Computed values

amorphous InGaZnO4 (cooled at 3 K/ps), Ga atom (bonded to 4 O; 3.39 Å from the defect) at an O vacancy (charge +2; the missing O was bonded to 2 In, 1 Ga and 1 Zn; nearest metals In at 2.4 Å, In at 2.5 Å, Zn at 2.5 Å, Ga at 2.9 Å and Ga at 3.4 Å) by HSE06 on r2SCAN geometries (remark: such values missed their lab check; a learned potential made the glass) → ⁷¹Ga quadrupole coupling C_Q (eQV_zz/h) 16.3 MHz